DFT results

crystal, system, method, remark, ¹⁷O quadrupolar coupling constant C_Q [MHz], asymmetry ηQ of the quadrupole coupling tensor
reduced-density amorphous InGaZnO4 (ρ = 5.53 g cm⁻³), "O atom (bonded to 1 In, 1 Ga and 1 Zn; 3.65 Å from the defect) at interstitial H (charge -1; as H on metal; nearest metals Zn at 1.8 Å, In at 1.9 Å, Ga at 2.6 Å, Zn at 2.7 Å and Ga at 3.4 Å)", r2SCAN meta-GGA, such values missed their lab check; a learned potential made the glass; usually not the lowest form at this charge, 4.36, 0.54